TASK run on rhombohedral lanthanum aluminate [#167], +4.5% shear strain between [0001] and [11-20] finished: conduction-band effective mass = 0.64 m_0
DD-r2SCANH run on octasulfur monoxide [#29] finished: calculated lowest direct bandgap = 3.958 eV